First-principles data

| formula | space group | case | theory | remark | theoretical band gap Eg [eV] |
|---|---|---|---|---|---|
| CuNiSbS3 | P212121 | - | hybrid DFT (HSE06) | - | 1.70 |
| hexagonal Rh3Ta | P63/mmc | - | HSEsol | - | 0.00 |
| triclinic AuB2CuS4 | P1 | - | PBE0 | - | 2.63 |
| quaternary Heusler CoCrFeGe | F-43m | (110)-oriented surface, film 4.0 angstroms in thickness | DFT (PBEsol) | doubtful | 0.00 |